{"compound": "amorphous-phase Hf₂Si₂O₅N₂", "system": "reaction Si-N + H2 → Si-H + H-N of one molecule with one Si-N bond, at one 1.68 Å bond picked as typical, with the attacked Si bonded to 2 O and 2 N, and the leaving N to 2 Si and 1 Hf at angles of 126° and 134° to the bond", "method": "r2SCAN+rVV10", "remark": "this method missed its lab check on reaction energies; a learned potential made the glass; the search is unsure in glasses with a metal; the attacked bond doesn't fully break", "reaction energy ΔE referenced to the isolated molecule and the bare glass, negative if favorable [eV]": 1.38}
{"compound": "the reaction Al(CH3)3* → Al(CH3)2* + CH3* on Al-terminated γ-TiAl(110) precovered with 17.5 Al per nm²", "system": "1.37 nm² cell", "method": "RPBE//rev-vdW-DF2", "remark": "this method puts whole depositions too far uphill; an adsorbed state may be short-lived", "reaction energy with each species adsorbed separately [eV]": -0.22}
{"compound": "Al(CH₃CH(CH₂)CH₃)2(CH₂CHCH₂)* → Al(CH₃CH(CH₂)CH₃)2* + CH₂CHCH₂* on Al-terminated NiAl(100)", "method": "optB88-vdW//rev-vdW-DF2", "remark": "this method puts whole depositions too far uphill", "reaction energy with each species adsorbed separately [eV]": -0.51}
{"compound": "reaction CH₃OH* → CH₃O* + H* on Ru(0001) precovered with 1.3 hfac per nm²", "system": "1.59 nm² cell, hfac: hexafluoroacetylacetonate", "method": "r2SCAN+rVV10//rev-vdW-DF2", "remark": "not checked against measurements", "reaction energy with each species adsorbed separately [eV]": -0.48}
{"compound": "H-transfer step from adsorbed CH₃C(O)₂CHC(CH)O to the Rh(100) surface, CH₃C(O)₂CHC(CH)O* → CH₃C(O)₂CHC(C)O* + H*", "method": "RPBE//rev-vdW-DF2", "remark": "not checked against measurements", "reaction energy with each species adsorbed separately [eV]": -0.11}
{"compound": "the reaction Zr(N(CH3)2)4* → Zr(CH3NCH2)(N(CH3)2)3* + H* on Al-terminated D023-ZrAl3(110)", "method": "r2SCAN+rVV10//rev-vdW-DF2", "remark": "this method puts whole depositions too far uphill", "reaction energy with each species adsorbed separately [eV]": -0.31}
{"compound": "the reaction NH3* + I* → NH2* + HI* on Si-terminated Mo5Si3(110)", "method": "optB88-vdW//rev-vdW-DF2", "remark": "not checked against measurements", "reaction energy with each species adsorbed separately [eV]": 1.16}
{"compound": "hydroxylated wurtzite ZnO(0001), with 5.6 bridging OH per nm²", "system": "reaction OH* + HCOOH → O2CH* + H2O (surface group's replacement), 1.08 nm² cell", "method": "rev-vdW-DF2//r2SCAN+rVV10", "remark": "not checked against measurements; the polar slab has an unscreened field; the product isn't quite the equation's", "E(separated products) − E(separated reactants) [eV]": -0.88, "reaction energy from separated reactants to adsorbed products, before desorption [eV]": -1.94, "energy needed to release the adsorbed product into the gas phase [eV]": 1.06}
{"compound": "reaction of surface-bound HfI₄ with one hydrogen adatom to yield HfI₃ and HI, both adsorbed, on the Si-terminated (210) face of HfSi (b axis shortest, a axis longest)", "method": "r2SCAN+rVV10//rev-vdW-DF2", "remark": "this method puts whole depositions too far uphill", "reaction energy with each species adsorbed separately [eV]": 1.42}
{"compound": "elementary step CH₃OH* + I* ⟶ CH₃O* + HI* on I-precovered Mo(110) at 5.3 I per nm²", "system": "supercell area of 1.12 nm²", "method": "optB88-vdW//rev-vdW-DF2", "remark": "not checked against measurements; the layer rearranges into a higher form than its reference, and a lower one may exist", "reaction energy with each species adsorbed separately [eV]": 0.61}
{"compound": "the reaction Al(CH3CH(CH2)CH3)2(EtCp)* → Al(CH3CH(CH2)CH3)2* + (EtCp)* on Al-terminated Ni2Al3(10-11)", "method": "r2SCAN+rVV10//rev-vdW-DF2", "remark": "this method puts whole depositions too far uphill; an adsorbate's ring lies on the surface, and has nearly left its metal", "reaction energy with each species adsorbed separately [eV]": -0.69}
{"compound": "amorphous Si:H at 10 at.% H concentration (cell composition H₁₂Si₁₀₈)", "system": "reaction Si-Si + CH3OH → Si-OCH3 + H-Si of one molecule with one Si-Si bond, lowest obtained in a survey of bonds of the same type", "method": "r2SCAN on r2SCAN+rVV10 geometries", "remark": "the same calculation in r2SCAN+rVV10 missed its lab check on reaction energies; a learned potential made the glass; some cells of the glass have a lower form; includes a settling of the glass itself", "reaction energy ΔE referenced to the isolated molecule and the bare glass, negative if favorable [eV]": -1.68}
{"compound": "conversion of surface-bound HCHO to surface-bound HCO and one H adatom on Ir(111) with acac preadsorbed at an areal density of 3.1 nm⁻²", "system": "1.61 nm² cell, acac: acetylacetonate", "method": "r2SCAN+rVV10//rev-vdW-DF2", "remark": "not checked against measurements; the layer rearranges into a higher form than its reference, and a lower one may exist; the layer rearranges into a lower form than its reference; the layer has a lower arrangement that the search missed; the search may have missed a lower arrangement of the layer", "reaction energy with each species adsorbed separately [eV]": -0.49}
{"compound": "amorphous SiO2 with 4.1 OH per nm²", "system": "reaction O-H* + O-BF2* → (O)2BF* + HF (later ligand exchange; following O-H* + BF3 → O-BF2* + HF; the grafted B is bonded to one O and one OH of the surface), 1.45 nm² cell", "method": "RPBE//r2SCAN+rVV10", "remark": "not checked against measurements; one patch of a glass that a learned potential made", "energy of the separated products relative to the initial state [eV]": 0.24, "best-site reaction energy to the separated products [eV]": 0.02, "reaction energy excluding product desorption [eV]": 0.55, "energy change on desorption of the product molecule (adsorbed → gas) [eV]": -0.31}
{"compound": "the reaction SiHCl3* → SiHCl2* + Cl* on Ru/Si-terminated CsCl-type RuSi(110) precovered with 3.1 PF3 per nm²", "system": "0.97 nm² cell", "method": "rev-vdW-DF2", "remark": "not checked against measurements", "reaction energy with each species adsorbed separately [eV]": -0.68}
{"compound": "otherwise clean Ge(001)-2×1", "system": "reaction F* + H* → HF(g) (recombinative desorption) at the two atoms of one dimer (Ge-F and Sn-H), 2.56 nm² cell", "method": "rev-vdW-DF2//r2SCAN+rVV10", "remark": "not checked against measurements", "E_rxn to fully separated products [eV]": 0.88, "reaction energy, final state = products on the surface before desorption [eV]": 0.72, "energy needed to release the adsorbed product into the gas phase [eV]": 0.16}